crystal & symmetry & case & theory & remark & smallest-magnitude principal value of the ²⁷Al hyperfine tensor [MHz] & principal ²⁷Al hyperfine coupling of second-largest magnitude [MHz] & largest-magnitude principal value of the ²⁷Al hyperfine tensor [MHz] \\
\hline
wurtzite AlN & P63mc & Ca on Al's site next to Mg on Al's site, charge 0, spin 1, about Cs symmetry, nucleus: Al with 4 N at 1.87 to 1.88 Å, 4.86 Å from the atom with the most spin, mean of 2 alike & HSE06 & the ground state is unsure; the isotropic part lacks core polarization & -13.0 & -14.2 & -14.6 \\
alpha-alumina & - & (Cl$_\text{O}$–Zr$_\text{Al}$) defect complex, charge 0, spin 1, about C1 symmetry, nucleus: Al with 5 O at 1.77 to 2.04 Å and 1 Cl at 2.11 Å, 4.0 Å from the atom with the most spin & HSE06 & the ground state is unsure; the isotropic part lacks core polarization & 32.8 & 32.9 & 37.9 \\